Formula	System	Method	Remark	a<sub>iso</sub>(⁷³Ge) [MHz]	b(⁷³Ge) (hyperfine tensor with A∥ = a + 2b) [MHz]
diamond-cubic germanium	(Vac<sub>Ge</sub> + F<sub>i</sub>) complex, at the measured lattice, charge -1, spin 1, about Cs symmetry, nucleus: Ge with 4 Ge at 2.45 to 2.53 Å, 4.39 Å from the atom with the most spin, mean of 2 alike	DFT-HSE06	the ground state is unsure; probably depends on the cell's size; the isotropic part lacks core polarization	-16.0	-1.23